{"compound": "ScAl4GaN6 (scandium aluminum gallium nitride)", "space_group": "#8", "method": "r²SCAN", "remark": "doubtful: it includes the strain energy of another functional's geometry", "mixing enthalpy with respect to C2/m Sc5GaN6 and C2/m Al5GaN6 [meV/atom]": 64.53}